1. RbBiO₂(001) [C2/c], 10.1 Å thick layer: HSE conduction band minimum below the vacuum level 1.8 eV
2. CsCl-type LiAg(110), 11.2 Å thick layer: revPBE (remark: doubtful) density of states N(E) averaged over approximately E_F ± 0.2 eV 0.304 states/eV per atom
3. CdZn₃SeSTe₂ [Cm], Br at the S position, substitution level 1/4: GGA-PBEsol (remark: doubtful: it includes the strain energy of another functional's geometry) substitution energy 0.9 eV
4. W [Im-3m], (110) surface, 11.3 Å film: revPBE (remark: doubtful: it includes the strain energy of another functional's geometry) surface energy γ 3.1 J/m2; vs lab value: W (Im-3m): mean surface energy = 3 J/m²
5. ZrMoN₂ [P6̄m2]: optB88-vdW density of states N(E) averaged over approximately E_F ± 0.4 eV 0.448 states/eV per atom
6. SbGaSe₂Te, two-dimensional (2D) nanosheet: HSE06@PBE (remark: doubtful) ionization energy 4.6 eV
7. B2 FeCo [Pm-3m]: LDA density of states N(E) averaged over approximately E_F ± 0.2 eV 0.621 states/eV per atom, Fermi-surface average of v_F 4.275 10⁵ m/s, spin polarisation of the electronic states near the Fermi level -51.07 %, maximum spin magnetic moment on a single atom 2.882 μB; vs lab value: ordered moment = 3.05 μB (ordered CsCl type, for Fe, approximate)
8. Sn₂AsBr [Pmn2₁], two-dimensional (2D) nanosheet, thickness of 2 layers: r2SCAN+rVV10 ionization energy 5.3 eV
9. SnO₂ (tin(IV) oxide) [P3₂21], (0001) surface, 10.6 Å thick layer: PBE+D3 conduction band minimum below the vacuum level 5.6 eV; vs lab value: SnO2 (P42/mnm): electron affinity = 4.8 eV
10. Ga₂AlP₂As(112̄0) [P3m1], 3.9 Å thick layer: rSCAN (remark: doubtful: it includes the strain energy of another functional's geometry) surface energy γ 0.7 J/m2
11. SnSSe [P3̄m1]: PBE+D3(BJ) a-axis lattice constant 3.754 Å, c-axis lattice parameter 11.81 Å, calculated density 5.291 g cm⁻³, average nearest-neighbor distance ⟨d_NN⟩ 2.642 Å, average layer-to-layer distance 5.907 Å; vs lab value: a = 3.716 Å (CdI2 type (C6))
12. AgCu, (001)-cut slab, thickness ~9 Å, Ir replacing the outermost Ag atoms: optB86b-vdW vacuum work function 5.6 eV
13. Al4P2AsSb [P-42m], neutral As vacancy, 32-atom cell, from the pure elements: LAK (remark: doubtful: it includes the strain energy of another functional's geometry) formation enthalpy 3.8 eV
14. PtPdTe₄ [P2₁/c]: r²SCAN formation energy per atom -0.3 eV atom⁻¹
15. GaAl4As5 [I-4], (100) surface, 18.0 Å film: GGA-PBE conduction band minimum below the vacuum level 4.2 eV
16. CdHgZnTe₃(100) [Imm2], 6.7 Å thick layer: GGA-PBEsol ionization energy 5.0 eV
17. VMoGe₄(010) [P2₁/m], 5.2 Å thick layer: GGA-PBE surface energy γ 1.6 J/m2
18. InGa2Al3N6 [Cm], (010) surface, 9.6 Å film: PET-OMat-S (machine-learned potential) surface energy γ 1.9 J/m2
19. tetragonal hafnium dioxide(100), 7.2 Å thick layer: r²SCAN ionization energy 6.1 eV
20. InGa₄AlP₆ [P3m1], neutral Al on the P site (site 2 of 6), periodic cell with 36 atoms: r²SCAN (remark: doubtful) net spin magnetic moment per cell 0.250 μB, maximum spin magnetic moment on a single atom 0.022 μB
21. CoAl (cobalt monoaluminide) [P4/mmm], neutral Co monovacancy, in-plane strain: -0.5% biaxial, plane: (001), cell size: 32 atoms, μ_Al at the Al-rich limit: GGA-PBE formation enthalpy 0.0 eV
22. Nb2As3P [Cm], (010) surface, 10.0 Å film: GGA-PBEsol vacuum work function 4.5 eV
23. ordered PbTe₀.₅Se₀.₅ [P4/mmm]: GGA-PBEsol volume 31 Å^3/atom
24. chloromagnesite (anhydrous magnesium chloride), at a (0001) biaxial strain of +2%: LDA calculated largest spacing between adjacent energy levels near the Fermi level 5.092 eV, calculated E_gap (HOMO-LUMO) 5.092 eV; vs lab value: unstrained MgCl2 (R-3m): band gap = 9.2 eV
25. Cd₂HgSeTe₂(112̄0) [P3m1], 6.7 Å thick layer: r²SCAN ionization energy 5.4 eV
26. CsAlH₄ (cesium tetrahydroaluminate) [Pnma], Ge at the Al position, substitution level 1/4: r²SCAN (remark: doubtful: it includes the strain energy of another functional's geometry) substitution energy 2.4 eV
27. NaH₄PO₅ [P2₁/m]: GGA-PBEsol mean interatomic distance between phosphorus and its 4 nearest neighbouring atoms 1.555 Å
28. Ti₂NbN₃(010) [Immm], 8.6 Å thick layer: RPBE vacuum work function 2.7 eV
29. AlIn₂GaAsP₃ [Cm]: GGA-PBEsol formation energy per atom -0.3 eV atom⁻¹
30. ordered Ge₀.₅Si₂.₅N₄ [Pm], neutral Si monovacancy (site 2 of 5), periodic cell with 28 atoms: GGA-PBE (remark: doubtful) net spin magnetic moment per cell 4 μB, maximum spin magnetic moment on a single atom 0.589 μB
31. TiBrCl₃ [P1]: PBE+D3(BJ) (remark: doubtful) electron effective mass 4.53 mₑ
32. NaMnH₄ [Cmmm]: GGA-PBEsol density of states N(E) averaged over approximately E_F ± 0.2 eV 0.201 states/eV per atom, spin polarisation of the electronic states near the Fermi level -68.35 %, maximum spin magnetic moment on a single atom 2.732 μB